Calculated properties

| crystal | space group | method | remark | result |
|---|---|---|---|---|
| Na5TbW4O16 | I41/a, no. 88 | HSE | 4f levels left out | calculated Eg^dir 6.20 eV; calculated band gap including spin-orbit coupling 6.13 eV; calculated min. direct gap (incl. SOC) 6.13 eV |
| KCuVCl6 | C2, no. 5 | HSE | - | calculated Eg^dir 2.52 eV |
| Sr6Bi3Sb | P21/c | HSE | - | calculated Eg^dir 0.88 eV; calculated band gap including spin-orbit coupling 0.55 eV; calculated min. direct gap (incl. SOC) 0.55 eV |
| Sr2CoPN | P21/m, no. 11 | HSE | - | calculated Eg^dir 2.07 eV |